Calculated properties

tantalum aluminum boride (Ta2AlB6) (space group P6/mmm) by DFT (PBEsol) → incompressibility 251 GPa
Y2Ni17 intermetallic (space group P63/mmc) by r2SCAN meta-GGA → mass density 8.39 g/cm^3, energy relative to competing phases 12 meV atom⁻¹, cohesion energy 4.77 eV/atom, electronic DOS g(EF) 0.98 per eV per atom; vs lab value: density 8.126 g/cm³ (from lattice constants)
LiZn2AlS4 (space group Pmn21) by HSE06 hybrid DFT → E_form -1.2 eV/atom
Ba5Sb2O2 (space group Amm2) by r2SCAN meta-GGA → E_form -2.0 eV/atom
Cr3Si5B (space group C2) by r2SCAN meta-GGA (remark: the magnetic order is undecided) → highest magnetic moment on any atom 0.49 μ_B, magnetic polarization J 0.12 T, spin polarization ratio at the Fermi energy (absolute value) 82 %, energy gain of the FM state over the most stable alternative spin configuration 0.0 meV per magnetic atom
Zn23SnTe24 (space group P-4m2), (201) surface by r2SCAN+rVV10 (remark: may be polar) → surface energy 0.5 J/m²
scandium zirconium mercury boride (Sc2Zr3Hg4B8) (space group R-3m) by r2SCAN meta-GGA → theoretical E_gap 0.0 eV
luzonite Ga3AlAs4 (space group P-43m), (331) surface by r2SCAN meta-GGA (remark: may be polar) → surface energy 1.0 J/m²
holmium cobalt phosphide (HoCo2P2) (space group I4/mmm) by r2SCAN meta-GGA → E_form -1.1 eV/atom
Nd2Ni2Sn intermetallic (space group Immm), (0 3 1) surface plane, treated as non-magnetic by r2SCAN meta-GGA → work function φ 3.2 eV
CuAcTeSe (space group P21/c) by r2SCAN+rVV10 → magnetic moment 0.0 μB/atom
Nd28C2O41 (space group P-1), neutral V_Nd, neodymium chemical potential at its upper limit by r2SCAN meta-GGA → ΔEf 7.0 eV
potassium copper silicide (KCu2Si2) (space group I4/mmm), (1 0 2) surface plane by r2SCAN meta-GGA → work function φ 3.0 eV
Pb15GdPS15 (space group I4mm) by HSEsol → E_form -0.6 eV/atom
NaSr4YB4O12 (space group P2/m) by an estimate of Ce³⁺'s light (r2SCAN+U ΔSCF and a learned potential's force constants, scaled to measurement) → estimated photon energy of 5d → 4f emission from trivalent cerium 2.27 eV
TaFe4Al2 (space group R-3m) by r2SCAN meta-GGA → volume per atom 13 Å³ per atom